First-principles data

At the PET-MAD-S 1.6+D3(BJ) (machine-learned potential) level, a (001) slab of TiSe2 (Fd-3m) (10.0 Å slab) shows a surface energy of 0.65 J/m2.
According to HSE06 hybrid DFT, a (110) slab of SrGeF6 (Fm-3m) (11.9 Å slab) has a surface energy of 0.54 J/m2.
At the r2SCAN meta-GGA level, a (11-20) slab of AgInSe2 (R-3m) (5.9 Å slab) shows a surface energy of 0.64 J/m2.
At the rMS-RPBEl level, the (010) surface of BiTeS (C2/m) (6.4 Å film) (remark: doubtful: it includes the strain energy of another functional's geometry) shows a surface energy of 0.32 J/m2.
According to vdW-DF3-opt1, the (10-10) surface of Zr2V3Pt (P63/mmc) (13.2 Å film) (remark: doubtful: it includes the strain energy of another functional's geometry) has a surface energy of 2.58 J/m2.
According to HSE06 hybrid DFT, a (100) slab of TiV3 (P4/nmm) (6.0 Å slab) (remark: doubtful: it includes the strain energy of another functional's geometry) has a surface energy of 2.38 J/m2.
According to EAM (force field), a (110) slab of Ta8Co (I4/mmm) (6.8 Å slab) has a surface energy of 2.06 J/m2.
At the HSE06 hybrid DFT level, a (110) slab of Zr2TaRh (P4/mmm) (7.0 Å slab) (remark: doubtful: it includes the strain energy of another functional's geometry) shows a surface energy of 2.07 J/m2.
According to r2SCAN meta-GGA, a (100) slab of BaPd2SnSb (P4/nmm) (7.0 Å slab) has a surface energy of 0.78 J/m2.
At the DFT-LDA level, the (11-20) surface of Al4AsSb3 (P3m1) (6.4 Å film) (remark: doubtful: it includes the strain energy of another functional's geometry) shows a surface energy of 0.70 J/m2.
At the DFT (PBEsol) level, the (100) surface of Sr3AsBi (Pmmn) (4.8 Å film) shows a surface energy of 0.63 J/m2.
According to HSE12s, a (001) slab of orthorhombic BaCu2Se2 (21.3 Å slab) (remark: doubtful: it includes the strain energy of another functional's geometry) has a surface energy of 0.68 J/m2.
According to HSE06 hybrid DFT, a (11-20) slab of KInH (R-3m) (5.1 Å slab) (remark: doubtful: it includes the strain energy of another functional's geometry) has a surface energy of 0.32 J/m2.
According to HSEsol, the (10-10) surface of CdCo2F6 (P-31m) (4.5 Å film) (remark: doubtful: it includes the strain energy of another functional's geometry) has a surface energy of 0.82 J/m2.
According to r2SCAN+SOC, a (010) slab of In2Au2Sn (P2_1/m) (9.4 Å slab) (remark: doubtful: it includes the strain energy of another functional's geometry) has a surface energy of 0.70 J/m2.
According to DFT (PBEsol), the (010) surface of Hf2Co4Ga3 (C2/m) (8.6 Å film) has a surface energy of 1.75 J/m2.
According to r2SCAN meta-GGA, a (110) slab of Pd8Te (I4/mmm) (11.7 Å slab) has a surface energy of 1.70 J/m2.
At the DFT (PBEsol) level, a (110) slab of Ti3GaO (Cmcm) (11.8 Å slab) shows a surface energy of 2.27 J/m2.
According to r2SCAN meta-GGA, a (110) slab of half-Heusler YbPtSb (11.5 Å slab) (remark: doubtful) has a surface energy of 1.00 J/m2.
At the r2SCAN meta-GGA level, a (101) slab of Ta4CoSi (P4/mcc) (5.8 Å slab) shows a surface energy of 2.92 J/m2.
At the DFT-LDA level, the (010) surface of In2PSb (Cm) (10.9 Å film) (remark: doubtful: it includes the strain energy of another functional's geometry) shows a surface energy of 0.61 J/m2.
According to HSE06 hybrid DFT, a (11-20) slab of CdZn4Se4Te (R3m) (8.2 Å slab) has a surface energy of 0.22 J/m2.
According to CHGNet 0.3.0 (machine-learned potential), a (11-20) slab of CoRhF6 (R-3) (12.4 Å slab) has a surface energy of 0.51 J/m2.
According to DFT-LDA, a (110) slab of Zr4TiZn5 (P4/mmm) (4.6 Å slab) (remark: doubtful: it includes the strain energy of another functional's geometry) has a surface energy of 1.98 J/m2.
According to r2SCAN+SOC, a (10-10) slab of Sc2HfZn6 (P6/mmm) (6.4 Å slab) has a surface energy of 1.66 J/m2.
According to HSEsol+SOC, a (110) slab of Ag2In3Sn2 (C2/m) (8.4 Å slab) (remark: doubtful: it includes the strain energy of another functional's geometry) has a surface energy of 0.41 J/m2.
According to MACE-MPA-0 (machine-learned potential), the (10-10) surface of MgLaRu (P-62m) (18.8 Å film) has a surface energy of 0.90 J/m2.
According to DFT-LDA, a (100) slab of Pt7AlGe2 (I4/mmm) (7.9 Å slab) (remark: doubtful: it includes the strain energy of another functional's geometry) has a surface energy of 1.96 J/m2.
At the optPBE-vdW level, a (100) slab of WRuNi2 (I4/mmm) (5.4 Å slab) (remark: doubtful: it includes the strain energy of another functional's geometry) shows a surface energy of 2.93 J/m2.
At the GAM level, a (101) slab of V8Pt (I4/mmm) (5.7 Å slab) (remark: doubtful: it includes the strain energy of another functional's geometry) shows a surface energy of 3.25 J/m2.
According to DFT (PBEsol), a (010) slab of Hf4RhPd (Cmmm) (10.5 Å slab) has a surface energy of 2.60 J/m2.
According to r2SCAN meta-GGA, a (11-20) slab of MgVN2 (R-3m) (8.7 Å slab) has a surface energy of 2.11 J/m2.